First-principles data

According to r2SCAN+rVV10, amorphous In20Ge14Se50S16 (remark: a learned potential made the glass) has a density of 4.551 g/cm³, a Young's modulus of 24.5 GPa, a mean coordination of 3.07, a mean bond length of 2.523 Å and a formation energy of -0.373 eV/atom.
According to r2SCAN with HSE06's shift, a-H-C-Si-O (29 at.% C, 17 at.% Si and 10 at.% O, balance H, 2.284 g/cm3) (remark: a learned potential made the glass; this method failed a lab check: refractive index) has a refractive index at 633 nm of 2.006.
At the DFT-r2SCAN level, amorphous tantalum bismuth oxide (Ta<sub>0.86</sub>Bi<sub>0.14</sub>O<sub>2.36</sub>) (remark: a learned potential made the glass) shows a static dielectric constant of 19.4.
According to r2SCAN with HSE06's shift, amorphous silicon yttrium zirconium oxide (Y/(Si+Y+Zr) = 0.4, Zr/(Si+Y+Zr) = 0.1) (remark: a learned potential made the glass) has a calculated Tauc gap of 5.82 eV and a refractive index at 633 nm of 1.766.
According to DFT-r2SCAN, amorphous indium magnesium oxide (In<sub>0.9</sub>Mg<sub>0.1</sub>O<sub>1.45</sub>) (remark: a learned potential made the glass) has a static dielectric constant of 15.2.
At the r2SCAN with HSE06's shift level, a-Te-Se-Sb (36 at.% Se and 15 at.% Sb, balance Te) (remark: a learned potential made the glass) shows a refractive index at 1550 nm of 4.438.
According to r2SCAN with HSE06's shift, a-B<sub>0.4</sub>C<sub>0.24</sub>N<sub>0.36</sub>:H (50 at.% H, 1.810 g/cm3) (remark: a learned potential made the glass; this method failed a lab check: refractive index) has a refractive index at 633 nm of 1.897.
At the r2SCAN+rVV10 level, a-ITZO (In:Zn:Sn = 36:36:28) (remark: a learned potential made the glass) shows a density of 6.389 g/cm³, a Young's modulus of 108 GPa, a mean coordination of the cations of 5.15, a mean bond length of 2.076 Å and a formation energy of -1.71 eV/atom.
At the DFT-r2SCAN level, amorphous Mo60B40 (remark: a learned potential made the glass) shows a density of 8.608 g/cm³, a mean coordination of 11.4, a mean bond length of 2.570 Å and a formation energy of -0.0905 eV/atom.
At the r2SCAN with HSE06's shift level, a-Se-Sb-Ge-Te (28 at.% Sb, 10 at.% Ge and 5 at.% Te, balance Se) (remark: a learned potential made the glass) shows a refractive index at 1550 nm of 3.018.
At the r2SCAN with HSE06's shift level, amorphous gallium silicon tungsten zinc oxide (Si/(Ga+Si+W+Zn) = 0.3, W/(Ga+Si+W+Zn) = 0.2, Zn/(Ga+Si+W+Zn) = 0.2) (remark: a learned potential made the glass) shows a calculated Tauc gap of 4.58 eV and a refractive index at 633 nm of 1.701.
According to r2SCAN+rVV10, amorphous Zr-doped SiO<sub>2</sub> (12 cation % Zr) (remark: a learned potential made the glass) has a density of 2.443 g/cm³, a Young's modulus of 58.4 GPa, a mean coordination of the cations of 4.09, a mean bond length of 1.672 Å and a formation energy of -3.02 eV/atom.
According to r2SCAN with HSE06's shift, a-Zr-Ti-O (cation ratio Zr:Ti = 67:33) (remark: a learned potential made the glass) has a calculated Tauc gap of 4.30 eV and a refractive index at 633 nm of 2.260.
At the r2SCAN with HSE06's shift level, a-HfLuON (24.6 at.% Hf, 16.4 at.% Lu, 29.5 at.% O and 29.5 at.% N) (remark: a learned potential made the glass) shows a calculated Tauc gap of 3.24 eV and a refractive index at 633 nm of 2.413.
According to DFT-r2SCAN, a-S-Si-Ag (27 at.% Si and 14 at.% Ag, balance S) (remark: a learned potential made the glass) has a static dielectric constant of 8.20.
At the r2SCAN with HSE06's shift level, a-Te-Se-Si (34 at.% Se and 16 at.% Si, balance Te) (remark: a learned potential made the glass; this method failed a lab check: Tauc gap, between like materials) shows a calculated Tauc gap of 0.927 eV.
According to r2SCAN+rVV10, a-SiAlYON (21.7 at.% Si, 10.3 at.% Al, 6.1 at.% Y, 49.5 at.% O and 12.4 at.% N) (remark: a learned potential made the glass) has a density of 3.235 g/cm³, a Young's modulus of 123 GPa, a mean coordination of the cations of 4.46, a mean bond length of 1.855 Å and a formation energy of -2.76 eV/atom.
According to r2SCAN with HSE06's shift, amorphous silicon potassium aluminum boron oxide (K/(Si+K+Al+B) = 0.28, Al/(Si+K+Al+B) = 0.16, B/(Si+K+Al+B) = 0.06) (remark: a learned potential made the glass) has a calculated Tauc gap of 6.07 eV and a refractive index at 633 nm of 1.468.
According to r2SCAN with HSE06's shift, amorphous La50Hf40Pb10 oxide (remark: a learned potential made the glass) has a calculated Tauc gap of 4.09 eV and a refractive index at 633 nm of 2.108.
According to r2SCAN with HSE06's shift, a-Sb-Se-Te-Ge (27 at.% Se, 25 at.% Te and 13 at.% Ge, balance Sb) (remark: a learned potential made the glass; this method failed a lab check: Tauc gap, between like materials) has a calculated Tauc gap of 0.739 eV.
At the r2SCAN+rVV10 level, a-Se-Sb-Te-Ge (29 at.% Sb, 25 at.% Te and 11 at.% Ge, balance Se) (remark: a learned potential made the glass) shows a density of 5.284 g/cm³, a Young's modulus of 21.2 GPa, a mean coordination of 2.65, a mean bond length of 2.679 Å and a formation energy of -0.106 eV/atom.
At the r2SCAN+rVV10 level, a-Si<sub>0.849</sub>N<sub>0.151</sub>:H (27 at.% H, 2.385 g/cm3) (remark: a learned potential made the glass) shows a Young's modulus of 103 GPa, a mean coordination of 3.88, a mean bond length of 2.174 Å, a formation energy of 0.0145 eV/atom and a pressure of 6.0 GPa.
According to r2SCAN with HSE06's shift, amorphous Zn54In26Ge20 oxide (remark: a learned potential made the glass) has a refractive index at 633 nm of 1.997.
At the r2SCAN+rVV10 level, a-Si<sub>0.611</sub>C<sub>0.084</sub>N<sub>0.305</sub>:H (5 at.% H, 2.353 g/cm3) (remark: a learned potential made the glass) shows a Young's modulus of 135 GPa, a mean bond length of 1.977 Å, a formation energy of -0.344 eV/atom and a pressure of -4.2 GPa.
At the r2SCAN+rVV10 level, amorphous Si83B17 oxide (remark: a learned potential made the glass) shows a density of 2.191 g/cm³, a Young's modulus of 54.6 GPa, a mean coordination of the cations of 3.82, a mean bond length of 1.585 Å and a formation energy of -2.90 eV/atom.
At the r2SCAN with HSE06's shift level, a-Ge-Se-Sb (40 at.% Se and 13 at.% Sb, balance Ge) (remark: a learned potential made the glass; this method failed a lab check: Tauc gap, between like materials) shows a calculated Tauc gap of 0.604 eV.
According to DFT-r2SCAN, a-SiBCaON (26.8 at.% Si, 7.9 at.% B, 3 at.% Ca, 49.8 at.% O and 12.5 at.% N) (remark: a learned potential made the glass) has a static dielectric constant of 5.29.
At the r2SCAN+rVV10 level, amorphous Si53B47 oxynitride with 45% N (remark: a learned potential made the glass) shows a density of 2.279 g/cm³, a Young's modulus of 96.0 GPa, a mean coordination of the cations of 3.48, a mean bond length of 1.578 Å and a formation energy of -1.86 eV/atom.
At the r2SCAN+rVV10 level, a-Se-Si-As (37 at.% Si and 6 at.% As, balance Se) (remark: a learned potential made the glass) shows a density of 3.306 g/cm³, a Young's modulus of 18.7 GPa, a mean coordination of 2.80, a mean bond length of 2.312 Å and a formation energy of -0.306 eV/atom.
At the DFT-HSE06 level, amorphous Si oxide (remark: a learned potential made the glass) shows a calculated gap with tail states of 7.14 eV.
According to DFT-r2SCAN, a-SiZrON (35.6 at.% Si, 1.9 at.% Zr, 37.5 at.% O and 25 at.% N) (remark: a learned potential made the glass) has a static dielectric constant of 5.81.
At the r2SCAN+rVV10 level, amorphous niobium lanthanum hafnium oxide (La/(Nb+La+Hf) = 0.29, Hf/(Nb+La+Hf) = 0.21) (remark: a learned potential made the glass) shows a density of 6.033 g/cm³, a Young's modulus of 85.4 GPa, a mean coordination of the cations of 6.44, a mean bond length of 2.191 Å and a formation energy of -3.32 eV/atom.